Calculated properties

Q: What does DD-PBE0 on HSE06 geometries give for interstitial C in alpha-quartz SiO2 (P3221) (charge +1, spin 1/2, about C1 symmetry, nucleus: Si with 3 O at 1.58 Å and 1 C at 1.97 Å, 2.69 Å from the atom with the most spin) (remark: a lower, rearranged state exists; the isotropic part lacks core polarization)?
A: The Fermi-contact hyperfine coupling a for silicon-29 is -166 MHz and the silicon-29 dipolar hyperfine coupling constant (A∥ − A_iso)/2 is -16.8 MHz.

Q: What does DFT-HSE06 give for substitutional technetium on the gallium site in InGaZnO₄ (P2/m) (ordered cations, spin moment of 3 μB in the +1 charge state and 4 μB in the 0 charge state) (remark: such energies were too low in their lab check)?
A: The vertical photoionization energy for electron emission from charge state 0 is 1.68 eV and the vertical emission energy for radiative hole capture at charge state 0 is 1.34 eV.

Task: estimate the B3LYP-D4/C-PCM result for the second transition state in the aqueous cleavage of the Si-N bond of Si(OH)-NH at a corner of the cage Si4(NH)6, whose other corners bear H (a cluster model of silicon nitride) by HF (3 further explicit waters, etchant at 1 mol/L, associative path; at this point: Si-N breaks).
Answer: Si(central)–N(leaving) bond length 2.494 Å and magnitude of the imaginary vibrational frequency 152 cm⁻¹

Q: What does PBE0-D3(BJ)//ωB97X-D3(BJ) give for the gas-phase reaction HfCl4 + SiH3NHSiH3 → Hf(N(SiH3)2)Cl3 + HCl (second reactant: a molecular model of an imide bridge; surface modeled: silicon nitride) (remark: not checked against measurements; the saddle lies below the separated products; another of the model's groups binds in the highest saddle, which may lie too low)?
A: The enthalpic barrier at 298 K from infinitely separated reactants along the singlet reaction path is 54.1 kJ/mol.

Task: estimate the DFT-HSE06 result for the fluorine–nitrogen complex (FO–NO) in rutile germania (P42/mnm) (in its lowest form at each charge) (remark: not checked against measurements).
Answer: P_min (q = 0), lowest principal value of the elastic dipole tensor Pij (P > 0 for expansion) 1.4 eV, middle principal value of the elastic dipole tensor Pij at q = 0 (positive = expands the crystal) 6.2 eV and P1 in the 0 charge state (elastic dipole principal values ordered P1 ≥ P2 ≥ P3, positive for dilatation of the crystal) 9.6 eV

Task: estimate the ωB97M(2) with measured sublimation enthalpies result for the reaction Ru(cymene)(chd)(g) + 5 H2(g) → Ru(s) + 8 C2H4(g) (chd: 1,3-cyclohexadiene, cymene: p-cymene) (remark: the same calculation in ωB97M-V missed its lab check).
Answer: enthalpy change of the reaction at 298 K 3.62 eV

Task: estimate the HSE06 on r2SCAN+rVV10 geometries result for polar orthorhombic ZrO2 (space group 29) with a cation-site Si fraction of 6.25% (clamped to the polar phase's (111) plane at 0% biaxial strain, in its own lowest orientation, one quasi-random Zr30Si2O64 cell) (remark: not checked against measurements).
Answer: HOMO energy relative to the polar Pca2_1 film, anion-aligned 0.00 eV and CBO with respect to the polar Pca21 film, aligned at the anions 0.00 eV

Q: What does ωB97M-V//r2SCAN+rVV10 give for the reaction PH3(g) → PH2* + H* (dissociative adsorption; PH2 goes to the Ga atom and H to the As atom) at two bonded surface atoms (bare Ga and bare As) on clean In0.5Ga0.5As(110) surface (1.46 nm² cell) (remark: r2SCAN+rVV10 missed its lab check on barriers; one random arrangement of the alloy)?
A: The activation barrier relative to the adsorbed state is 1.64 eV, the transition-state energy relative to the separated reactants is 0.92 eV and the reverse activation barrier Ea(rev) is 1.42 eV.